Simulation summary

DFT (LDA) gives Si2Sn(110) in No. 141 (5.2 Å thick) a surface energy of 1.14 J/m2.
DFT-PBE predicts that Al4C5HfZr in No. 160 has a lattice constant a of 3.342 Å and a lattice constant c of 41.07 Å.
PET-OMat-S (machine-learned potential) predicts that the (10-10) surface of Mg2PtSi in P63/mmc (3.7 Å film) has a surface energy of 1.17 J/m2.
DFT (r2SCAN) gives mercury incorporated on the gallium sublattice (next to 2 As and 2 Sb) in AlAsGaSb in No. 8 (site fraction 1/8) (remark: doubtful: it includes the strain energy of another functional's geometry) a substitution energy of 1.10 eV.